Simulation summary

hexagonal ZrCuZn (No. 194); DFT (r2SCAN); reflectance (450 nm): 55 %; reflectance (550 nm): 67 %; reflectance (633 nm): 67 %; reflectance (650 nm): 65 %
orthorhombic Mn3SiC (No. 63); DFT (r2SCAN); reflectance (450 nm): 50 %; reflectance (550 nm): 50 %; reflectance (633 nm): 51 %; reflectance (650 nm): 51 %
Ti6AlC4 (Cmcm); DFT (r2SCAN); reflectance (450 nm): 47 %; reflectance (550 nm): 47 %; reflectance (633 nm): 48 %; reflectance (650 nm): 49 %
cubic Fe2MnSb (No. 225); DFT (r2SCAN); reflectance (450 nm): 50 %; reflectance (550 nm): 52 %; reflectance (633 nm): 51 %; reflectance (650 nm): 51 %
monoclinic BaZn3Ga2 (No. 12); DFT (r2SCAN); reflectance (450 nm): 67 %; reflectance (550 nm): 61 %; reflectance (633 nm): 61 %; reflectance (650 nm): 61 %
YScCu3 (Cmcm); DFT (r2SCAN); reflectance (450 nm): 38 %; reflectance (550 nm): 66 %; reflectance (633 nm): 73 %; reflectance (650 nm): 74 %
tetragonal ZrCu4Al8 (No. 139); DFT (r2SCAN); reflectance (450 nm): 59 %; reflectance (550 nm): 62 %; reflectance (633 nm): 61 %; reflectance (650 nm): 61 %
PdPt2Te4 (C2/m); DFT (r2SCAN); reflectance (450 nm): 51 %; reflectance (550 nm): 62 %; reflectance (633 nm): 67 %; reflectance (650 nm): 67 %
Y2Rh3Ir (R-3m); DFT (r2SCAN); reflectance (450 nm): 63 %; reflectance (550 nm): 64 %; reflectance (633 nm): 68 %; reflectance (650 nm): 69 %
rhombohedral Rb2Mo9S11 (No. 167); DFT (r2SCAN); reflectance (450 nm): 35 %; reflectance (550 nm): 37 %; reflectance (633 nm): 33 %; reflectance (650 nm): 34 %
La2Pt3CuSi4 (P-4m2); DFT (r2SCAN); reflectance (450 nm): 40 %; reflectance (550 nm): 43 %; reflectance (633 nm): 45 %; reflectance (650 nm): 45 %
orthorhombic Ca2Pd2In (No. 65); DFT (r2SCAN); reflectance (450 nm): 50 %; reflectance (550 nm): 57 %; reflectance (633 nm): 59 %; reflectance (650 nm): 59 %